DFT results

Formula & Symmetry & System & Method & Remark & Result \\
\hline
Ba3PbCa4Te8 & I4/mmm & - & r2SCAN & - & enthalpy of formation -1.75 eV atom⁻¹ \\
Sc$_3$Co$_2$Zn$_3$ & #157 & indium incorporated on the zinc sublattice, 1-in-9 replacement & r2SCAN & - & lattice parameter a 6.757 Å; c-axis length 3.334 Å; mean dopant–neighbour distance over the 10 closest atoms 2.917 Å; ΔV/V (per-atom volumes) 1.913 % \\
Gd$_2$Pd$_4$Si$_3$Ge & #38 & - & HSE06 & - & density of electronic states g(E) within roughly 0.4 eV on either side of the Fermi level 0.375 states/eV per atom; spin polarization around the Fermi energy -6.01 %; largest atomic spin magnetic moment 7.119 μB; mixing enthalpy with respect to I4/mmm GdPd$_2$Si$_2$ and I4/mmm GdPd$_2$Ge$_2$ -0.996 meV per atom \\
Al4NP3 & Amm2 & Pb substituting for Al (next to 4 P), 1 in 24 & HSE06 & - & computed largest eigenvalue gap in the neighborhood of the Fermi level 0.223 eV; computed energy of the lowest unoccupied state relative to the highest occupied state 0.000 eV \\
Hf$_4$ZnInC$_2$ & #187 & cadmium incorporated on the indium sublattice, 1-in-4 replacement & HSE06 & - & density of electronic states g(E) within roughly 0.4 eV on either side of the Fermi level 0.381 states/eV per atom \\
WMo$_2$Al & #131 & rhenium incorporated on the tungsten sublattice, 1-in-8 replacement & r2SCAN-L & doubtful: it includes the strain energy of another functional's geometry & energy of substitution -0.25 eV \\
In$_3$GaSb$_4$ & #121 & neutral vacancy on the indium sublattice (site 2 of 2), 40-atom simulation cell, with respect to the elemental phases & vdW-DF3-opt2 & doubtful: it includes the strain energy of another functional's geometry & energy of formation 1.93 eV \\
Zr$_2$WMoC$_4$ & #10 & - & HISS & - & density of electronic states g(E) within roughly 0.4 eV on either side of the Fermi level 0.229 states/eV per atom \\